Calculated properties

| Formula | Symmetry | System | Method | Remark | Substitution energy E_sub [eV] |
|---|---|---|---|---|---|
| RhTi2 | No. 139 | K dopant on a Ti site, 1 of 18 replaced | DFT (PBEsol) | - | 5.64 |
| Sc3GaN4 | C2/m | Sn substituting for Ga, 1 in 4 | DFT (PBEsol) | - | 0.92 |
| ZrNi2Si2 | I4/mmm | Ti substituting for Zr, 1 in 5 | DFT (PBEsol) | - | 1.07 |
| Pd2Ni2GeSi | P4mm | Fe substituting for Ni, 1 in 8 | MACE-MPA-0 (machine-learned potential) | - | 0.85 |
| AgNCO | R-3 | Ga substituting for Ag, 1 in 6 | HSE06 hybrid DFT | - | 0.16 |
| B20 AlPt | No. 198 | Mo dopant on an Al site, 1 of 16 replaced | r2SCAN meta-GGA | - | 3.32 |
| HgMgSi2As4 | No. 82 | Ga dopant on a Si site (site 2 of 2), 1 of 16 replaced | PET-MAD-S 1.6 (machine-learned potential) | - | -0.42 |
| InSbS | No. 12 | O dopant on a S site, 1 of 12 replaced | r²SCAN+D3(BJ) | - | -0.87 |
| TbRh3B2 | P6/mmm | Cl substituting for B, 1 in 12 | r2SCAN meta-GGA | doubtful: it includes the strain energy of another functional's geometry | 1.96 |
| Pt3Bi2Se2 | I213 | Br substituting for Se, 1 in 8 | TM | doubtful: it includes the strain energy of another functional's geometry | 0.65 |
| Au2MgCaBa | No. 119 | Cd dopant on a Mg site, 1 of 5 replaced | DFT (PBEsol) | - | -0.09 |
| Zn2GeO4 | I41/amd | In substituting for Ge, 1 in 4 | HSE06 hybrid DFT | doubtful: it includes the strain energy of another functional's geometry | 3.20 |
| MoO2Cl2 (dichlorodioxomolybdenum(VI)) | - | H dopant on an O site (site 2 of 2) in a sheet, 1 of 8 replaced | DFT (PBEsol) | - | 3.30 |
| SnSrLi2Se4 | No. 121 | Cd dopant on a Li site, 1 of 8 replaced | r²SCAN+SOC | doubtful: it includes the strain energy of another functional's geometry | 2.64 |
| CuYS2 | No. 62 | Se dopant on a S site (4-fold site), 1 of 16 replaced | DFT (PBEsol) | - | 0.50 |
| Ni2La2GeAs | No. 187 | Si dopant on a Ge site, 1 of 4 replaced | r2SCAN meta-GGA | - | 0.05 |
| BaPt4Ge12 | Im-3 | Pd substituting for Pt, 1 in 8 | PET-MAD-S 1.6 (machine-learned potential) | - | 0.58 |
| Ag6SrAs2 | No. 123 | In dopant on an Ag site (site 1 of 3), 1 of 24 replaced | HSE06 hybrid DFT | - | -0.40 |
| Pd2Si (dipalladium silicide) | No. 225 | Ga dopant on a Si site, 1 of 8 replaced | revTPSS | doubtful: it includes the strain energy of another functional's geometry | 0.18 |
| GaTiHfC | No. 164 | B dopant on a C site (next to 6 Ti), 1 of 8 replaced | HSE06 hybrid DFT | doubtful: it includes the strain energy of another functional's geometry | 1.20 |
| Li4Sr3Ge2N6 | C2/m | P substituting for N (5-fold site), 1 in 18 | vdW-DF | doubtful: it includes the strain energy of another functional's geometry | 0.51 |
| Zn2Sc | No. 189 | W dopant on a Sc site, 1 of 9 replaced | r²SCAN+SOC | - | 2.65 |
| ZnTi2N | No. 194 | P dopant on a N site, 1 of 8 replaced | MACE-MPA-0 (machine-learned potential) | - | 3.11 |
| CoTa2 | No. 140 | Zr dopant on a Ta site, 1 of 16 replaced | r2SCAN meta-GGA | - | 0.34 |